Computed values

Crystal  Symmetry  Theory  VRH shear modulus G [GPa]  E_Hill [GPa]  c11 [GPa]  c12 [GPa]  c13 [GPa]  c33 [GPa]
Ba4 Ge4 Mn1 Zn3  I-42m  PET-OMat-S (machine-learned potential)  19.53  49.01  71.98  11.38  21.79  47.84